compound, case, method, remark, polar displacement parallel to a averaged over magnesium sites [Å], average Mg polar off-centering along b [Å], mean Mg polar displacement ⟨uc⟩ [Å], P_ion (formal charges) [μC/cm2]
Be-doped rock-salt MgO (1 Be replacing Mg in 16 formula units), "(001) thin film at a biaxial misfit strain of +2%, Cm symmetry, a ≤ b in pseudocubic notation", GGA-PBEsol, not checked against measurements; includes local shifts around the defects, 0.023, 0.023, 0.015, 12.3
Be-doped rock-salt MgO (2 Be replacing Mg in 16 formula units), "one quasi-random cell, (111) film clamped to the lattice of NbN, space group P1, pseudocubic axes a ≤ b ≤ c", GGA-PBEsol, not checked against measurements; includes local shifts around the defects, 0.028, 0.033, 0.029, 22.0
B1-MgO/B1-BeO (111) superlattice, "2 and 1 cation planes in turn, stress-free, space group Pc, pseudocubic axes a ≤ b ≤ c", DFT-LDA, not checked against measurements; the rock-salt cell is probably only metastable; the rock-salt cell is far from its ideal form; functionals give different space groups, 0.106, 0.106, 0.089, 45.1
Be-doped rock-salt MgO (4 Be replacing Mg in 16 formula units), "lowest arrangement found, stress-free, space group Pmn21, pseudocubic axes a ≤ b ≤ c", GGA-PBEsol, not checked against measurements; includes local shifts around the defects, 0.082, 0.082, 0.000, 41.8
Be-doped rock-salt MgO (2 Be replacing Mg in 16 formula units), "(001) epilayer with +2% biaxial strain, single SQS realization, P1 symmetry, pseudocubic lattice constants a ≤ b", DFT-LDA, not checked against measurements; includes local shifts around the defects, 0.032, 0.017, 0.021, 19.7